Calculated properties

GGA-PBEsol predicts that Ge2 Nb1 O6 (P-31m) has a mean atomic volume of 10.2 Å^3/atom.
HSE06 predicts that Mg2HgZnTe4 (R3m) has a theoretical smallest direct gap of 1.515 eV.
GGA-PBEsol gives Cd3 S1 Te2 (Imm2) (-3% (001) biaxial strain, out-of-plane dimension fixed) an electron effective mass of 0.08 m_e.
r²SCAN predicts that Nb3 Pt2 W3 (Pmm2) has a bulk modulus K of 261 GPa.